Calculated properties

rhombohedral S2 Sn1 Zn1 (space group R3m) (constrained to the SnZnSe2 lattice) was studied in DFT (LDA), where its m_h* (harmonic average over directions) equals 0.755 m_0.
tetragonal scandium tantalate (space group I-4m2) (+3% strain along the [100] axis, no transverse cell relaxation) was studied in DFT (PBEsol), where its m_h* (harmonic average over directions) equals 2.016 m_0, its strain-induced change in total energy equals 13.05 meV atom⁻¹ and its uniaxial tensile stress (negative in compression) equals 10.57 GPa.